Computed values

Q: What does RPBE//rev-vdW-DF2 give for the reaction Si2H6* → 2 SiH3* on Ru(0001) precovered with 11.8 O per nm² (1.02 nm² cell) (remark: not checked against measurements; it may split as it lands)?
A: The ΔE_rxn (species adsorbed separately) is -0.73 eV.

Task: estimate the RPBE//rev-vdW-DF2 result for the splitting of adsorbed HCl into chlorine and hydrogen adatoms on the nickel-terminated (100) face of delta-phase Ni2Si (axes chosen so that b < a < c) (remark: not checked against measurements).
Answer: ΔE_rxn (species adsorbed separately) -0.94 eV